Simulation summary

Compound	Symmetry	System	Method	Volume [Å³/atom]
MgZn4STe4	I-4m2	+4.5% uniaxial strain along [110]	GGA-PBEsol	27.3